crystal  space group  system  method  remark  result
low-density a-InGaZnO4 (ρ = 5.53 g/cm³)  -  Ga atom (with a share of the trapped electrons; neighbours O at 1.87, 1.87 and 1.88 Å; nearest metal In at 2.60 Å; 3.42 Å from the defect) at interstitial H (charge -1; as a hydroxyl; nearest metals Zn at 2.3 Å, In at 2.6 Å, Zn at 2.9 Å, In at 2.9 Å and Ga at 2.9 Å)  LAK ΔSCF on r²SCAN geometries  not checked against measurements; a learned potential made the glass; metals trap two of the electrons, and in HSE06 such forms are almost never as stable as charge +1; without the cell's charged background, about 0.2 eV higher per unit of positive charge  Ga 2p binding energy relative to the average for gallium in the defect-free film -0.33 eV
amorphous HfO2 film on amorphous InGaZn4O7  -  Ga atom (bonded to 3 O at 1.86 to 1.90 Å and 1 N at 1.96 Å; bonded to the added N; 0.3 Å into the amorphous InGaZn4O7 from the interface) at an O vacancy with added NH (charge +4; 0.4 Å into the amorphous InGaZn4O7 from the interface) in a stack  HSE06 ΔSCF  atoms' shifts narrowly missed their lab check; one small model of the interface; includes a wider rearrangement of the stack; atoms move off their sites; the passivant doesn't stay bonded at the defect  Ga 2p core-level shift (CLS) referenced to the same atom in the defect-free cell 0.66 eV
wurtzite GaN  P63mc  vacancy of N next to interstitial H, charge 0, atom: Ga with 3 N at 1.97 to 2.06 Å and 1 Ga at 2.70 Å, 1.8 Å from the defect  HSE06 ΔSCF on r²SCAN geometries  such values missed their lab check, which had only other elements  ΔEB(Ga 2p) relative to the perfect crystal -0.36 eV
amorphous Ga2O3  -  Ga atom (neighbours O at 1.87, 2.01, 2.04 and 2.05 Å; H at 1.52 Å; nearest metal Ga at 3.10 Å; 1.52 Å from the defect) at an O vacancy holding two H (charge 0; as two H on metals; the missing O was bonded to 3 Ga; nearest metals Ga at 1.8 Å, Ga at 1.8 Å, Ga at 2.5 Å, Ga at 3.1 Å and Ga at 3.5 Å)  HSE06 ΔSCF on r²SCAN geometries  not checked against measurements; a learned potential made the glass  Ga 2p binding energy relative to the average for gallium in the defect-free film -0.47 eV
In-Ga-Zn oxide (amorphous, 1:4:1 metal atomic ratio)  -  Ga atom (neighbours O at 1.83, 1.85, 1.87 and 1.89 Å; nearest metal Zn at 3.06 Å), undefected host, quenched structure no. 2  LAK ΔSCF on r²SCAN geometries  not checked against measurements; a learned potential made the glass  Ga 2p binding energy relative to the average for gallium in the defect-free film -0.01 eV
amorphous Ga-Zn mixed oxide with a molar Ga-to-Zn ratio of 5:1  -  Ga atom (neighbours O at 1.88, 1.88, 1.90 and 2.28 Å; H at 1.61 Å; nearest metal Ga at 2.97 Å; 1.61 Å from the defect) at an O vacancy holding one H (charge +1; as H on metal; the missing O was bonded to 3 Ga; nearest metals Ga at 1.8 Å, Ga at 2.2 Å, Ga at 2.4 Å, Ga at 3.3 Å and Ga at 3.5 Å)  HSE06 ΔSCF on r²SCAN geometries  not checked against measurements; a learned potential made the glass; without the cell's charged background, about 0.2 eV higher per unit of positive charge  Ga 2p binding energy relative to the average for gallium in the defect-free film 0.29 eV
In-Ga-Zn oxide (amorphous, 1:2:1 metal atomic ratio)  -  Ga atom (with a share of the trapped electrons; neighbours O at 1.87, 1.88 and 1.93 Å; nearest metal In at 2.56 Å; 4.06 Å from the defect) at interstitial H (charge -1; as a hydroxyl; nearest metals Zn at 2.3 Å, Ga at 2.4 Å, Zn at 2.9 Å, In at 2.9 Å and Ga at 3.0 Å)  r²SCAN ΔSCF  not checked against measurements; a learned potential made the glass; metals trap two of the electrons, and in HSE06 such forms are almost never as stable as charge +1; includes a lasting rearrangement of the glass; without the cell's charged background, about 0.2 eV higher per unit of positive charge  Ga 2p binding energy relative to the average for gallium in the defect-free film -0.48 eV